Computed values

orthorhombic Mg₂(BO₃)F (space group Pnma, No. 62), Li dopant on a Mg site, site 4c at 0.13 0.25 0.57, in the growth that favours it most by r2SCAN with HSE06 band edges (remark: further charges may be stable) -> formation energy with Fermi level at valence band top (charge 0) 0.55 eV, formation energy with Fermi level at valence band top (charge -1) 2.60 eV
rhombohedral SnGe₆Se₈ (space group R3̄, No. 148) by r2SCAN+rVV10 -> nearest neighbours (Ge–Se) 2.52 Å, nearest neighbours (Sn–Se) 2.72 Å
monoclinic C₉H₇AgBF₄N₇(100) surface (space group P2₁/m, No. 11), top layer 2 H, then 2 H, 2 C (out of C₄N₂), 2 C, 2 C, 3 N, 2 H, C₂N₂ (out of C₄N₂), F and F, from the bulk band edges by hybrid DFT (HSE06) -> electron affinity 2.31 eV
BaSrO2 (space group R-3m), Sr vacancy by r2SCAN with HSE06 band edges (remark: further charges may be stable) -> unpaired electrons (charge 0) 0.00, unpaired electrons (charge -1) 1, unpaired electrons (charge -2) 0.00
orthorhombic RbGe₃As₃ (space group Pnma, No. 62), C dopant on an As site, site 4c at 0.04 0.25 0.87 by r2SCAN+rVV10 with HSE06 band edges -> transition level above valence band (0/-1) 0.06 eV, transition level below conduction band (0/-1) 1.16 eV
MgGa2O4 (space group P4122), (001) surface, ending in half a plane of Ga over MgGaO4, from the bulk band edges by hybrid DFT (HSE06) -> electron affinity 2.71 eV
monoclinic Ca₅VO₆ (calcium vanadium oxide) (space group C2/m, No. 12), (131) surface plane, top layer Ca₅VO₆, then Ca₅VO₆ by r2SCAN+U -> empty surface states below conduction bottom 0.94 eV, tensile surface stress averaged over directions 2.1 N/m
monoclinic BiInTeS₂ (space group P2₁/m, No. 11), F dopant on a S site, site 2e at 0.9 0.25 0.57 by hybrid DFT (HSE06) -> transition level above valence band (+1/-1) 1.50 eV, transition level below conduction band (+1/-1) 0.11 eV
tetragonal Zr-Ga compound ZrGa(103) surface (space group I4₁/amd, No. 141), top layer Zr, then Zr and 2 Ga by DFT (r2SCAN) -> tensile surface stress averaged over directions 1.2 N/m
beta-tin selenide(131) surface, top layer Sn, then Se by r2SCAN+rVV10 -> outer atoms move out from slab middle (Sn) -0.16 Å
orthorhombic SrSnO₃ (strontium stannate) (space group Imma, No. 74), (101) surface plane, top layer Sr₂O₂, then O, from the bulk band edges by DFT (r2SCAN) -> electron affinity 1.89 eV
rutile SnO2 (space group P42/mnm), Ta on Sn's site next to Zn on Sn's site by PBE0 -> binding energy (positive if they attract) (Ta_Sn(+1) + Zn_Sn(0) → Ta_Sn–Zn_Sn(+1)) 0.50 eV, binding energy (positive if they attract) (Ta_Sn(+1) + Zn_Sn(-1) → Ta_Sn–Zn_Sn(0)) 1.05 eV, binding energy (positive if they attract) (Ta_Sn(+1) + Zn_Sn(-2) → Ta_Sn–Zn_Sn(-1)) 1.39 eV